When Ag5Cu3 (I4mm) (-2% uniaxial strain along [100]) is calculated with EAM (force field), the atomic volume is 15.1 Å³ per atom.
When SrSiVSbO₈ (P3) is calculated with hybrid DFT (HSE06) (remark: doubtful), the harmonic average of the effective mass of holes over crystal directions is 2.851 m_0.
When UMo6S8 (R-3) (+3% biaxial strain in the (10-10) plane) is calculated with DFT (PBEsol), the cell parameter along the c axis is 11.66 Å, the crystal density is 6.677 g/cm3, the avg. NN distance rNN is 2.437 Å, the minimum first-shell distance around U is 2.805 Å, the largest U–ligand distance in the first coordination shell is 2.996 Å and the lattice strain perpendicular to the (10-10) planes is -2.477 %. As measured, unstrained UMo6S8 (rhombohedral, R-3) has a = 9.05, c = 11.32 Å (hexagonal axes).
We ran HISS on Ru2AgCu3 (Amm2) (-1.5% uniaxial strain along [001]) and found that its DOS near EF (about ±0.2 eV) is 0.498 states/eV per atom, its E(ε) − E(0) is 1.513 meV/atom and its uniaxial stress (tension positive) is -2.462 GPa.
We ran DFT (r2SCAN) on HgZn₄SeTe₄ (Cm) and found that its atomic volume is 28.5 Å³ per atom.
We ran DD-r²SCANH on C₁₀H₁₀Br₆IN₂P (C2/m) (pressure: 2 GPa) and found that its computed lowest direct bandgap is 2.492 eV.
When HfV₅Cr₂ (I4/mmm) is calculated with DFT (PBEsol), the stiffness matrix element C33 is 279.2 GPa, the stiffness matrix element C44 is 21.26 GPa, the isotropic Poisson ratio (VRH) is 0.412, the isotropic aggregate VP is 5.345 km/s, the polycrystalline transverse sound velocity is 2.067 km/s and the elastic Debye temperature θD is 294.0 K.
We ran DFT (PBEsol) on Sn₄Ge₄SeSTe₆ (P-1) and found that its atomic volume is 26.9 Å³ per atom.
When W₆Ni₇ (R-3m) (+1.5% isotropic strain within the (0001) plane) is calculated with WC, the DOS near EF (about ±0.4 eV) is 1.118 states/eV per atom.
We ran hybrid DFT (HSE06) on La₂CdZnSb₂O₂ (P-4m2) and found that its computed lowest direct bandgap is 1.044 eV and its harmonic average of the effective mass of holes over crystal directions is 0.300 m_0.
When TlHF₂ (R-3m) is calculated with DFT (LDA), the heat of formation is -1.81 eV atom⁻¹.
When Fe₂Co₂Pd₃ (R3m) is calculated with DFT (r2SCAN), the atomic volume is 13.3 Å³ per atom.
When Ag₃Au₃O₄ (R-3m) is calculated with DFT (r2SCAN), the atomic volume is 16.6 Å³ per atom.
We ran EAM (force field) on MoW₆Al (R-3m) and found that its stiffness matrix element C44 is 113.1 GPa, its isotropic Poisson ratio (VRH) is 0.298, its isotropic aggregate VP is 5.122 km/s, its polycrystalline transverse sound velocity is 2.745 km/s and its elastic Debye temperature θD is 360.2 K.
We ran GAM on AgNi2IO6 (R3) (+2% biaxial strain in the (0001) plane) (remark: not the ground state) and found that its net magnetization is 0.40 μB/atom.
When ordered Mg₀.₂₅Hg₀.₇₅Te (P-4m2) is calculated with TASK, the me* is 0.06 m_0.